DFT results

With DFT-PBE, we obtain for wurtzite ZnS (P63mc) a volumetric mass density of 4.01 g/cc, an energy above the convex hull of competing phases of 3 meV per atom and a cohesion energy of 2.90 eV atom⁻¹. Measurements on it find a density of 4.09 g/cm³ (wurtzite 2H, X-ray density). Measurements on ZnS (zinc blende, F-43m) find a cohesive energy of 609 kJ/mol.

With r²SCAN+rVV10, we obtain for RbLiGd2S4 (Cmcm) a volumetric mass density of 4.59 g/cc, an energy above the convex hull of competing phases of -3 meV per atom and a cohesion energy of 5.03 eV atom⁻¹.

With DFT-r2SCAN, we obtain for Li4MoO5 (P-1) a volumetric mass density of 3.85 g/cc and a cohesion energy of 4.90 eV atom⁻¹.

Calculations on KFe2Co2As4 (P2/m) with DFT-r2SCAN yield a volumetric mass density of 4.60 g/cc, a cohesion energy of 3.64 eV atom⁻¹ and a Fermi-level density of states of 0.245 per eV per atom.

Calculations on Zr4MoSiB2 (I4/mcm) with DFT-r2SCAN yield a volumetric mass density of 6.55 g/cc, an energy above the convex hull of competing phases of 47 meV per atom, a cohesion energy of 6.37 eV atom⁻¹ and a Fermi-level density of states of 0.67 per eV per atom.

Calculations on K2MnPdCl6 (P21/c) with r²SCAN+U yield a volumetric mass density of 3.09 g/cc and an energy above the convex hull of competing phases of 19 meV per atom.

Calculations on LiYbSn (F-43m) with DFT-PBE yield a volumetric mass density of 6.61 g/cc, an energy above the convex hull of competing phases of 225 meV per atom, a cohesion energy of 2.50 eV atom⁻¹ and a Fermi-level density of states of 1.48 per eV per atom.

With DFT-r2SCAN, we obtain for LiMn3CuP3 (Pmn21) a volumetric mass density of 4.09 g/cc, an energy above the convex hull of competing phases of 56 meV per atom, a cohesion energy of 3.67 eV atom⁻¹ and a Fermi-level density of states of 0.30 per eV per atom.

With r²SCAN+rVV10, we obtain for Ti2ClF5 (Amm2) a volumetric mass density of 2.83 g/cc, an energy above the convex hull of competing phases of 41 meV per atom and a cohesion energy of 5.30 eV atom⁻¹.

With DFT-r2SCAN, we obtain for Ba2ReO4 (I4/mmm) a volumetric mass density of 8.00 g/cc, an energy above the convex hull of competing phases of 36 meV per atom and a cohesion energy of 5.78 eV atom⁻¹.

With DFT-r2SCAN, we obtain for BaZnSe2 (P3121) a volumetric mass density of 4.89 g/cc, an energy above the convex hull of competing phases of 67 meV per atom and a cohesion energy of 3.70 eV atom⁻¹.

With DFT-r2SCAN, we obtain for BiIrSe (P213) a volumetric mass density of 12.49 g/cc and an energy above the convex hull of competing phases of -73 meV per atom. In experiments on it, the density is 12.82 g/cm³ (pyrite type, 298 K, ordered, X-ray density).

With DFT-r2SCAN, we obtain for LuScFe4 (F-43m) a volumetric mass density of 8.11 g/cc, an energy above the convex hull of competing phases of 6 meV per atom, a cohesion energy of 4.61 eV atom⁻¹ and a Fermi-level density of states of 0.87 per eV per atom.

Calculations on CaRu2Ge2 (Fddd) with DFT-PBE yield a volumetric mass density of 6.49 g/cc, an energy above the convex hull of competing phases of 33 meV per atom, a cohesion energy of 5.04 eV atom⁻¹ and a Fermi-level density of states of 0.22 per eV per atom.

With r²SCAN+rVV10, we obtain for BeIn2Te4 (I-4) a volumetric mass density of 5.62 g/cc, an energy above the convex hull of competing phases of -9 meV per atom and a cohesion energy of 3.18 eV atom⁻¹.

With DFT-r2SCAN, we obtain for Lu3Os4Ge2 (P-62m) a volumetric mass density of 14.85 g/cc, an energy above the convex hull of competing phases of 92 meV per atom, a cohesion energy of 6.38 eV atom⁻¹ and a Fermi-level density of states of 0.86 per eV per atom.

With DFT-PBE, we obtain for ScTaIr4Pt2 (P4/mmm) a volumetric mass density of 18.67 g/cc, an energy above the convex hull of competing phases of 49 meV per atom, a cohesion energy of 7.33 eV atom⁻¹ and a Fermi-level density of states of 0.44 per eV per atom.

With r²SCAN+U, we obtain for KNiMn3O8 (R-3m) a volumetric mass density of 3.51 g/cc.

With DFT-r2SCAN, we obtain for Rb3AgO2 (C2/c) a volumetric mass density of 4.22 g/cc, an energy above the convex hull of competing phases of 28 meV per atom and a cohesion energy of 2.79 eV atom⁻¹.

With r²SCAN+rVV10, we obtain for SrCd2I6 (P-3m1) a volumetric mass density of 5.15 g/cc, an energy above the convex hull of competing phases of 30 meV per atom and a cohesion energy of 2.57 eV atom⁻¹.

Calculations on Rb2ZrSe6 (P3) with r²SCAN+rVV10 yield a volumetric mass density of 4.72 g/cc, an energy above the convex hull of competing phases of 143 meV per atom and a cohesion energy of 3.62 eV atom⁻¹.

Calculations on CsCl-type TiCo with DFT-r2SCAN yield a volumetric mass density of 6.65 g/cc, an energy above the convex hull of competing phases of -90 meV per atom, a cohesion energy of 5.11 eV atom⁻¹ and a Fermi-level density of states of 0.58 per eV per atom.

With DFT-r2SCAN, we obtain for CsLiW3O9 (P-6m2) a volumetric mass density of 7.43 g/cc, a cohesion energy of 6.04 eV atom⁻¹ and a Fermi-level density of states of 0.252 per eV per atom.

Calculations on face-centered cubic Th with DFT-r2SCAN yield a volumetric mass density of 12.04 g/cc, an energy above the convex hull of competing phases of -3 meV per atom, a cohesion energy of 5.94 eV atom⁻¹ and a Fermi-level density of states of 1.16 per eV per atom. Measurements on it find a density of 11.694 g/cm³ (cubic, 298 K) and a cohesive energy of 598 kJ/mol (atomisation enthalpy).